Computed values

Cd2SnSiP4 (space group I-4), Pd on Sn's site
functional: r2SCAN, against HSE06's band edges
donor transition level below the conduction band minimum: 1.45 eV
acceptor level position above E<sub>v</sub>: 0.82 eV
depth of the defect's deepest level from the nearer band edge: 0.82 eV

trigonal Mn<sub>3</sub>Nb<sub>6</sub>O<sub>11</sub> (space group P-3m1), (01-11) surface plane
functional: r²SCAN
remark: may be polar
surface energy σ: 1.51 J/m²

brannerite-type magnesium metavanadate, (20-1) surface plane
functional: r²SCAN
energy of adsorption E<sub>ad</sub> of H bound to an anion: -0.58 eV

rhombohedral HfZr<sub>3</sub>C<sub>2</sub> (space group R-3m)
functional: r²SCAN
calculated VBM–CBM gap: 0.00 eV

half-Heusler TaRuSb
functional: r2SCAN+rVV10
ΔE<sub>f</sub>: -0.46 eV/atom

tetragonal SrIr<sub>2</sub>Ge<sub>2</sub> (space group I4/mmm), (103) surface plane
functional: PBEsol
E<sub>vac</sub> − E<sub>F</sub>: 4.02 eV

monoclinic sodium aluminum molybdate (space group C2/c)
functional: HSE06
calculated smallest direct gap: 5.43 eV
experimental value: optical gap 4.5 eV (monoclinic, ceramic, diffuse reflectance)

rhombohedral AlGeTe (space group R-3m)
functional: HSE06
calculated VBM–CBM gap: 1.26 eV

hexagonal Ba<sub>5</sub>Ga<sub>5</sub>Pb (space group P-6m2), (0001) surface plane
functional: RPBE
CO adsorption energy (RPBE): -0.57 eV

cubic Fe<sub>3</sub>Pd (space group Fm-3m)
functional: r²SCAN
shear elastic modulus: 68 GPa
E: 180 GPa

Y6Bi17CrO36 (space group P1), (11-1) surface
functional: r²SCAN
remark: perhaps lowered by a distortion
surface energy σ: 0.50 J/m²

Nb13V26C26O (space group R3), no spin
functional: r²SCAN
calculated density: 6.49 g/cm3
atomization energy per atom: 6.75 eV/atom
N(E<sub>F</sub>): 0.498 per eV per atom

trigonal GaGeO<sub>3</sub> (space group P-31m)
functional: HSE06
strongest IR peak position in HSE06: 647 cm^-1
integrated molar absorption coefficient of the strongest IR line at the HSE06 level: 1228 km/mol per formula unit
HSE06 total integrated infrared absorption intensity per unit volume: 57.74 km/mol per Å³
HSE06 IR intensity ratio I<sub>max</sub>/ΣI: 34 %
ω<sub>max</sub>(Γ) in HSE06 without LO-TO splitting: 811 cm^-1

Pd13B2 (space group P-1), (103) surface
functional: RPBE
remark: on (103)
DFT-RPBE O<sub>2</sub> dissociation barrier starting from the gas-phase molecule: 0.00 eV

orthorhombic MoAl<sub>2</sub> (space group Fddd), (111) surface plane
functional: r²SCAN
E<sub>vac</sub> − E<sub>F</sub>: 4.30 eV

triclinic cadmium pyrophosphate (space group P-1), (001) surface plane
functional: band alignment (HSE06, as a correction to r2SCAN+rVV10)
lowest carrier injection barrier from InP calculated with the HSE06 hybrid functional: 0.13 eV
HSE06 hole injection barrier from InP at the lowest-energy surface: 3.27 eV
conduction-band discontinuity with respect to InP (HSE06 hybrid functional, lowest-energy surface): 0.13 eV

orthorhombic La<sub>3</sub>Ru<sub>2</sub>Sn<sub>3</sub> (space group Cmcm)
functional: r²SCAN
mean atomic volume: 26.4 Å³ per atom

monoclinic Sr<sub>2</sub>Rh<sub>2</sub>Sb (space group C2/c), V<sub>Sr</sub><sup>×</sup> defect, Sr-rich conditions
functional: r²SCAN
formation energy E<sub>f</sub>: 2.62 eV

monoclinic BaSr<sub>3</sub>Zr<sub>4</sub>O<sub>12</sub> (space group Pm)
functional: HSE06
calculated VBM–CBM gap: 5.13 eV

monoclinic Ge<sub>4</sub>SiSe<sub>6</sub> (space group Cc), Ga<sub>Si</sub> defect
functional: a hydrogen-like model (on r2SCAN+rVV10's band mass)
remark: a hydrogen-like estimate
acceptor level position above E<sub>v</sub>: 0.03 eV
depth of the defect's deepest level from the nearer band edge: 0.03 eV

cubic RuTeSe (space group P2<sub>1</sub>3)
functional: r²SCAN
calculated density: 8.51 g/cm3
energy above the convex hull of competing phases: 16 meV per atom
atomization energy per atom: 4.14 eV/atom

Ni2GeO4 (space group Fd-3m)
functional: r2SCAN+U+rVV10
ΔE<sub>f</sub>: -1.58 eV/atom

tetragonal Ta<sub>5</sub>W<sub>3</sub> (space group P4/mmm), (110) surface plane
functional: r²SCAN
remark: on (110), with the saddle 1.99 eV below the gas
r2SCAN N<sub>2</sub>(g) dissociative chemisorption barrier: 0.00 eV

trigonal Sc<sub>3</sub>Cu<sub>2</sub>Ga (space group P-3m1), (0001) surface plane
functional: r²SCAN
remark: on (0001), O next to Sc, H to Cu and Sc
r²SCAN barrier height ΔE‡ for dissociating adsorbed H<sub>2</sub>O: 0.33 eV
H<sub>2</sub>O dissociation TS energy (r2SCAN): -0.601 eV
energy of dissociatively adsorbed H<sub>2</sub>O with adjacent fragments, using the r²SCAN functional: -2.21 eV